First-principles data

Q: What does harmonic transition-state theory on rev-vdW-DF2 give for the CHCHCCHCCH* + O* → CHCHCCHCC* + OH* step on the (100) surface of Ir (remark: this method missed its lab check on barriers)?
A: The log10 of the forward rate coefficient in s⁻¹ per surface site at 200 °C, for unit coverages of the reactants is 1.8, the log10 of the forward rate coefficient in s⁻¹ per surface site at 300 °C, for unit coverages of the reactants is 3.8, the log10 of the forward rate coefficient in s⁻¹ per surface site at 400 °C, for unit coverages of the reactants is 5.2 and the 300 °C reverse rate constant per site at unit coverages, log10(k/s⁻¹) is 5.0.

Task: estimate the harmonic transition-state theory on optB88-vdW//rev-vdW-DF2 result for HCOOH* → CHOH* + O* on Ru(101̄5) precovered with 2.2 tmm nm⁻² (1.35 nm² cell, tmm: trimethylenemethane) (remark: the same calculation in rev-vdW-DF2 missed its lab check on clean surfaces' barriers; the layer rearranges into a lower form than its reference; an adsorbed state may be short-lived; the layer has a lower arrangement that the search missed; counts from the reactant's rearranged layer; the search may have missed a lower arrangement of the layer).
Answer: 200 °C forward rate constant, log10(k/s⁻¹) 4.9, 300 °C forward rate constant, log10(k/s⁻¹) 6.2 and 400 °C forward rate constant, log10(k/s⁻¹) 7.2

Q: What does harmonic transition-state theory on RPBE//rev-vdW-DF2 give for the reaction Rh(EtCp)(cod)* + O* → Rh(EtCp)* + cyclo[CH(O)CH2CH2CHCHCH2CH2CH]* on Rh(100) (cod: 1,5-cyclooctadiene) (remark: an adsorbed state has a lower form, perhaps behind a barrier; only an estimate, as no saddle converged)?
A: The log10 of the forward rate coefficient in s⁻¹ per surface site at 200 °C, for unit coverages of the reactants is -30.8, the log10 of the forward rate coefficient in s⁻¹ per surface site at 300 °C, for unit coverages of the reactants is -23.1 and the log10 of the forward rate coefficient in s⁻¹ per surface site at 400 °C, for unit coverages of the reactants is -17.6.